1. intermetallic LaAgPb (P6$_3$mc, hexagonal): r²SCAN + SOC (remark: The undoped crystal's own electrons and holes change the coefficient by 10 μV/K or more up to 10²⁰ per cm³ at 300 K, up to 10²⁰ at 600 K and up to 10²⁰ at 900 K, and the second set's often at heavier doping and lower temperature too. Those values, of which some even have their sign reversed, hang on the overlap, and on giving electrons and holes the same relaxation time. r2SCAN can close a real gap) intrinsic Seebeck coefficient at 300 K with DOS scattering 93 uV/K, intrinsic Seebeck coefficient at 600 K with DOS scattering 45 uV/K, intrinsic Seebeck coefficient at 900 K with DOS scattering 20 uV/K
2. orthorhombic ruthenium diboride, T/K = 600: DFT-r2SCAN (remark: metallic, and in good metals electrons carry most of the heat; by r2SCAN, their part is 26 W/(m K) at 300 K; the lattice part leaves out scattering by electrons, so may be too high) phonon thermal conductivity 19 W/mK, isotopically pure lattice thermal conductivity 21 W/mK, κ$_{lat}$ (grain size 100 nm) 14 W/mK, thermal diffusivity α (lattice only) 4.6 mm²/s, C$_V$ per unit volume 4.09 MJ/(m³ K), heat-capacity-weighted anharmonic linewidth (% of frequency) 1.0
3. silver zinc manganese oxide (Ag$_2$ZnMnO$_4$) (P2/m, monoclinic): r²SCAN+U volume per atom 12.0 Å³/atom
4. TmAsS (Pnma, orthorhombic): DFT-r2SCAN pressure derivative of the highest mode frequency 4.6 cm-1/GPa, −∂ln ν/∂ln V for the topmost phonon mode 1.60, minimum mode Grüneisen parameter for frequencies at or above 50 cm-1 1.1, incompressibility 95 GPa
5. Ba$_5$Se$_4$S (Immm, orthorhombic): r²SCAN+rVV10 high-frequency edge of the phonon DOS 218 cm-1, frequency of the uppermost LO branch as q → 0 218 cm-1, mean phonon frequency 105 cm-1, θ$_D$ (from mean phonon frequency) 201 K, max. phononic bandgap width 0 cm-1, ZPE 19.5 meV atom⁻¹
6. Al$_2$GeS (I-42d, tetragonal): DFT-r2SCAN static ε$_r$ 12.2
7. BaYAgTe$_2$Se (Cmcm, orthorhombic): r²SCAN+rVV10 and r²SCAN electron Fröhlich parameter α$_e$ 1.27, binding energy of the electron polaron 26 meV, electron polaron effective mass 0.65 m₀, hole–LO-phonon Fröhlich coupling α$_h$ 1.14, E$_{bind}$ of the hole polaron 24 meV, polaron-renormalised hole mass 0.47 m₀
8. barium hexathiodiphosphate(IV) (P2$_1$/c, monoclinic): r²SCAN+rVV10 Ba phonon band center 81 cm-1, P phonon band center 420 cm-1, S phonon band center 235 cm-1